Calculated properties

According to HSE06 on r2SCAN geometries, an O atom (bonded to 4 In; 3.06 Å from the defect) at interstitial H (charge +1; as a hydroxyl; nearest metals Ga at 2.3 Å, Zn at 2.5 Å, Zn at 2.5 Å, In at 2.6 Å and Zn at 2.7 Å) in glassy InGaZnO4 (remark: such values missed their lab check; a learned potential made the glass) has a ¹⁷O quadrupole coupling constant (C_Q) of 3.72 MHz.